Simulation summary

r2SCAN+rVV10 gives PH3 adsorbed on bare GaP(110) (coverage 0.80 per nm², intact) a shortest bond from adsorbate P to surface Ga of 2.48 Å and a largest change in P-H bond length on adsorption of -0.013 Å.